DFT results

Mn3FeZn2Al2 (Fmmm) by PBEsol → mean atomic volume 12.6 Å³ per atom